DFT results

At the r2SCAN+rVV10 level, WF6 adsorbed on clean W(110) (1.13 nm² of surface per supercell) (remark: a lower, reacted state exists) shows an E_ads of the molecule (negative = bound) of -2.19 eV.
At the r2SCAN+rVV10 level, dicarbonyl(cyclopentadienyl)(ethyl)ruthenium adsorbed on a full inhibitor layer of butanethiol (bound by BuSH → C4H9S* + ½ H2; 6.1 per nm²) on clean Cu(111) (1.48 nm² of surface per supercell) (remark: not checked against measurements) shows an E_ads of the molecule (negative = bound) of -0.39 eV.